When the band of the Ge-O stretch of OH bonded to Ge (4 modes per cell) at the reacting site before the step O-H* + HfCl4 → O-HfCl3* + HCl on Ge(100)-(2×1), with one OH and one H on each dimer, and every OH on the same side of the row (1.3 nm² cell) is calculated with rev-vdW-DF2, the d_avg of the bonds involved in the stretching mode is 1.833 Å. We ran LAK on r2SCAN geometries on a Ga atom (bonded to 4 O; 2.43 Å from the defect) at interstitial H (charge +1; as a hydroxyl; nearest metals Ga at 2.2 Å, Ga at 2.4 Å, Zn at 2.5 Å, In at 3.0 Å and In at 3.0 Å) in non-crystalline In–Ga–Zn oxide with [In]:[Ga]:[Zn] = 3:2:1 (remark: such values missed their lab check; a learned potential made the glass) and found that its ⁷¹Ga C_Q is 14.2 MHz. When polar orthorhombic HfO₂ (Pca2₁) with N on 3.12% of anion sites, charge-compensated by vacancies on 1.56% of O sites ((001) film at -2% biaxial strain, Hf32O61N2 cell, uniform polarization reversal with oxygen crossing the cation planes, through Pbcm) is calculated with r2SCAN+rVV10, the average anion displacement relative to the cations is 0.692 Å and the effective charge of an anion over its travel is -1.97 e. We ran LC-ωPBE-D3(BJ)/SMD//B3LYP-D4 on the HF-containing peracetic acid (aq) oxidation of the Si-Ge bond of Si(GeH₃)₂(OH)-GeH₃ (SiGe cluster model) (3 further explicit waters, etchant at 1 mol/L, its parts already together, multistep oxidation) (remark: this method missed its lab check) and found that its free energy of the pre-reaction complex with respect to the isolated reactants at 25 °C is 14.3 kJ mol⁻¹, its Gibbs free energy of the first transition state (Si-O bond formation and H transfer) relative to the separated reactants at 25 °C is 80.9 kJ mol⁻¹, its ΔG(INT) vs. separated reactants (adduct, 25 °C) is 80.9 kJ mol⁻¹, its Gibbs energy of the second transition state relative to the separated reactants, Ge-O forms, Si-Ge breaks, O-O breaks and 2 H transfers, 25 °C is 100.6 kJ mol⁻¹ and its Gibbs free energy of the product complex relative to the separated reactants at 25 °C is -432.5 kJ mol⁻¹. We ran r2SCAN meta-GGA on Os migration by the vacancy mechanism in CoSi2 [Fm-3m] (on Co's site, paired with a vacancy of Co) (remark: not checked against measurements; the host rearranges differently round the pair and the lone vacancy) and found that its solute–vacancy binding energy (positive = attractive) is 0.21 eV. When Ni-doped Σ11 (332)[11̄0] symmetric tilt grain boundary in fcc Cu (substituting on the most compressed Cu site, one solute atom per 1.20 nm²) is calculated with r2SCAN meta-GGA (remark: this method missed its lab check), the energy of the segregated solute minus that of the solute on a substitutional site in bulk Cu is 0.01 eV. We ran r2SCAN+rVV10 on a polar o-phase (Pca21) Hf₀.₅Zr₀.₅O₂ (001) film with 6 layers of metal ions and vacuum on both sides (polar axis c, Hf and Zr in alternate planes, with 1 HF taken up on each face per 26 Å² cell, faces named by its polarization as cut) (remark: not checked against measurements; the film left that phase as it relaxed, and what it became depends on the search) and found that its surface excess energy per unit area relative to the parent crystal and gaseous HF at 0 K, averaged over both sides is 0.264 J/m² and its total energy referenced to the bulk monoclinic (P21/c) crystal and isolated HF molecules at T = 0 K is 112.1 meV per cation. When the reaction SiH2Cl* → SiH2* + Cl* (decomposition of an adsorbed fragment; the group's Cl moves to a surface Si atom that is three or more bonds from its site, and its Si atom bonds to a surface Si atom that is two bonds from its site) at the two atoms of one dimer (Si-SiH2Cl and Ge-Cl) on Si(001)-(2×1) with no spectator adsorbates around the reaction site (2.36 nm² cell) is calculated with HSE06-D3(BJ)//r2SCAN+rVV10 (remark: not checked against measurements; a state with two lone dangling bonds may have a lower, spin-polarized form; the reference surface relaxed to a lower form), the reaction energy (negative = exothermic) is -0.47 eV. When the band of the Si-O stretch of OH bonded to Si (mixed with the bend of OH bonded to Si; the lower in wavenumber of 2 such; one mode per cell) at the reacting site after the step O-HfCl3* + H2O → O-HfCl2(OH)* + HCl (earlier: HfCl4 binds at O-H and loses Cl as HCl) on α-cristobalite SiO2(101) with 4.9 single silanols per nm² (1.6 nm² cell) is calculated with DFT (PBEsol) (remark: the product may have lower forms), the d_avg of the bonds involved in the stretching mode is 1.620 Å. We ran harmonic transition-state theory on r2SCAN+rVV10//rev-vdW-DF2 on RuF₅(ads) → RuF₄(ads) + F(ads) on Ru(0001) at an Al precoverage of 13.8 nm⁻² (1.02 nm² cell) (remark: the same calculation in rev-vdW-DF2 missed its lab check on clean surfaces' barriers; an adsorbed state may be short-lived; it may split as it lands; may be too fast, as any rise to the separated fragments isn't counted; further bonds break past the saddle) and found that its log₁₀ of the forward rate constant k_f (s⁻¹) at 200 °C is 12.2, its log₁₀ of the forward rate constant k_f (s⁻¹) at 300 °C is 12.4 and its log₁₀ of the forward rate constant k_f (s⁻¹) at 400 °C is 12.5. When the second transition state in the aqueous cleavage of the Ge-Ge bond of Ge(GeH3)(OH)F-GeH3 (a cluster model of germanium) by HF (3 further explicit waters, etchant at 1 mol/L, associative path; at this point: Ge-Ge breaks) is calculated with ωB97M-V/SMD//B3LYP-D4, the WBI of the Ge–Ge bond to the leaving group is 0.07, the net atomic charge of the germanium centre from intrinsic atomic orbitals is 1.40 e and the IAO partial charge of the leaving germanium atom is -0.37 e. When an unsupported (1̄11) nanosheet comprising 6 cationic layers of m-Hf₀.₅Zr₀.₅O₂ (P21/c) (Hf and Zr in alternate planes, with 2 H2O taken up on each face, doped with 2 La for Hf and 1 O vacancy per 44 Å² cell, dopants in the outermost cation layer at the face with the higher vacuum level before doping) is calculated with one-shot HSE06 on r2SCAN+rVV10 orbitals and geometries (remark: the same calculation in r2SCAN+rVV10 missed its lab check; includes a lasting rearrangement of the host), the segregation energy E_seg relative to the centre of the film (negative if favourable) is -1.186 eV per La. We ran ωB97M-V/SMD//B3LYP-D4 on the aqueous cleavage of the Si-O bond of SiF3-OSiH3 (a cluster model of SiO2) by water (helped by acetic acid) (3 further explicit waters, etchant at 1 mol/L, associative path) (remark: this method missed its lab check) and found that its ΔG‡ component at 25 °C from the electronic energy in vacuum is 21.7 kJ mol⁻¹, its continuum solvation contribution to the Gibbs energy of activation at 25 °C is -57.2 kJ mol⁻¹, its zero-point vibrational energy (ZPVE) contribution to the Gibbs energy of activation at 25 °C is 6.8 kJ mol⁻¹, its thermal enthalpy contribution to ΔG‡ at 25 °C is -2.3 kJ mol⁻¹ and its entropic barrier −TΔS‡ at 25 °C is 59.1 kJ mol⁻¹. We ran r2SCAN on HSE06 geometries on the calcium–indium complex (Ca(Ga)–In(Ga)) in beta-Ga₂O₃ [C2/m] (charge +1, spin 1, on the Ga site with 6 O at a mean 2.00 Å and the Ga site with 6 O at a mean 2.00 Å, about C1 symmetry, nucleus: Ga with 6 O at 1.93 to 2.07 Å, 5.26 Å from the atom with the most spin) and found that its ⁶⁹Ga quadrupole coupling constant is 13.7 MHz and its spin density integrated over the atom's Voronoi cell is -0.006 electrons. When Sn on Si's site near the interface of Si4O5N2 on Si(001) (1.2 Å into the amorphous Si4O5N2 from interface 2, at a site bonded to 1 N + 3 O, Fermi level at the VBM of Si, against grey Sn and Si) is calculated with HSE06 hybrid DFT (remark: one site in one model; includes a wider rearrangement of the stack; a hybrid's energy for a metal is a doubtful reference; not checked against measurements), the ΔH_f (q = 0) is 3.44 eV and the ΔH_f (q = -2) is 7.21 eV. When one impact of a neutral 25 eV Cl atom on fluorinated monoclinic HfO₂(1̄11) with 18.3 × 10¹⁴ F atoms/cm² (incident along the normal, on a line that passes 1.14 Å from F 1.0 Å above the top and 1.30 Å from Hf 0.5 Å below the top, slab at 0 K) is calculated with r2SCAN molecular dynamics (remark: one trajectory, not a mean), the maximum depth d_max of Cl below the topmost host atom (negative above it) is -0.22 Å, the minimum projectile–F distance along the trajectory is 1.57 Å, the minimum projectile–Hf distance along the trajectory is 1.89 Å, the minimum projectile–O distance along the trajectory is 1.94 Å, the highest single-atom oxygen recoil energy in the target is 1.07 eV and the highest single-atom hafnium recoil energy in the target is 1.89 eV. When the gas-phase proton-transfer reaction SiBr₂(NH₂)₂ + NH₃ → SiBr(NH₂)₃ + HBr is calculated with ωB97M-V//ωB97X-D3(BJ), the Eckart κ(T) for the highest transition state at T = 100 °C is 1, the Eckart κ(T) for the highest transition state at T = 200 °C is 1, the Eckart κ(T) for the highest transition state at T = 300 °C is 1 and the Eckart κ(T) for the highest transition state at T = 400 °C is 1. We ran r2SCAN+rVV10 with HSE06 band edges on hafnium replacing aluminum (Hf(Al)) in ordered AlSb₀.₅As₀.₅ [P4̄m2] (an ordered alloy, in the growth that favours it most, with chemical potentials relative to the elements of -1.61 eV for Hf and -0.48 eV for Al) (remark: not checked against measurements) and found that its formation energy in the +1 charge state with the Fermi level at the valence band maximum is 1.32 eV, its formation energy in the -1 charge state with the Fermi level at the valence band maximum is 4.27 eV and its energy of defect formation with the Fermi level at the gap centre is 1.99 eV. We ran r2SCAN+rVV10 on polar Pca2₁ Hf₀.₅Zr₀.₅O₂ containing Gd on 12.5% of cation sites together with compensating O-site vacancies on 3.12% of O sites (clamped to the polar phase's (111) plane at -2% biaxial strain, in its own lowest orientation, one quasi-random Hf14Zr14Gd4O62 cell) and found that its ECN of O is 3.4 and its mean bond distance of O to its bonded neighbours is 2.138 Å. When the reactant complex of the gas-phase oxidative addition PtCl2(CO) + H2S → PtH(SH)Cl2(CO) (singlet) is calculated with ωB97X-D3(BJ), the entropy relative to the separated reactants at 298 K and 1 bar is -147.2 J/(mol K) and the Hirshfeld group charge Q of the atoms originating from the first reactant is -0.30 e. When a shorted FeCAP made of (111)-oriented Pca21 Hf₀.₅Zr₀.₅O₂ and Ru(0001) electrodes (6 cation planes thick, ordered alloy, hcp Ru strained to fit the film, single domain, polarization counted from cubic fluorite, with Ga in place of all the outermost cations and 1/2 O removed for each outermost cation at its top interface, at the top electrode) is calculated with r2SCAN+rVV10 (remark: this method missed its lab check; an interface reacted; includes any change in the interface's bonding), the change in electron Schottky barrier height on polarization reversal (P away from minus toward the electrode) is -0.49 eV and the λ_eff is -0.061 Å. We ran RPBE on r2SCAN geometries on bismuth diffusion via vacancies in nickel silicide Ni₂Si [Pnma] (starting from Bi on Ni's site and a vacancy of Ni, whose lowest pair has Bi moved to Si's site, axes b < a < c) (remark: the same calculation in r2SCAN missed its lab check; an upper bound) and found that its Q at fixed vacancy concentration is 0.65 eV. We ran binary-encounter-Bethe (BEB) theory on G0W0 levels//ωB97X-D3(BJ) on gaseous Ru(CO)4(thf) (name: tetracarbonyl(tetrahydrofuran)ruthenium) (remark: not checked against measurements) and found that its total ionisation cross section σ_ion for 50 eV electrons is 28.1 Å², its total ionisation cross section σ_ion for 70 eV electrons is 30.6 Å², its total ionisation cross section σ_ion for 100 eV electrons is 30.6 Å², its total ionisation cross section σ_ion for 200 eV electrons is 25.3 Å², its total ionisation cross section σ_ion for 500 eV electrons is 15.4 Å² and its total ionisation cross section σ_ion for 1000 eV electrons is 9.48 Å². We ran PBE0-D3(BJ)/SMD//B3LYP-D4 on rupture of the In–P bond of In(OH)₂(H₂O)-PH₂ (a molecular model of InP) on attack by acetic acid in water (3 further explicit waters, etchant at 1 mol/L, a path on which the metal first binds the new group) (remark: this method missed its lab check; the metal has fewer neighbors than in many solids, so may react far more easily than its film; the metal may hold too few waters; ωB97M-V's barriers on metals are below measured ones) and found that its log₁₀(k_TST/s⁻¹) per bond (25 °C, [etchant] = 1 M) is -3.5.